1. monoclinic CrU2Se6 (P2_1/c): r2SCAN meta-GGA Bader volume averaged over Cr sites 10.3 Å3, Bader volume averaged over U sites 19.7 Å3, Bader volume averaged over Se sites 27.0 Å3
2. monoclinic Ti4SnBi (C2/m): r2SCAN meta-GGA Bader volume averaged over Ti sites 14.7 Å3, Bader volume averaged over Sn sites 26.3 Å3, Bader volume averaged over Bi sites 27.8 Å3
3. beta-titanium tribromide (P6_3/mcm): r2SCAN+U+rVV10 Bader volume averaged over Ti sites 9.9 Å3, Bader volume averaged over Br sites 35.2 Å3
4. triclinic Ag3Au4Zn4 (P-1): r2SCAN meta-GGA Bader volume averaged over Ag sites 16.9 Å3, Bader volume averaged over Au sites 20.1 Å3, Bader volume averaged over Zn sites 12.1 Å3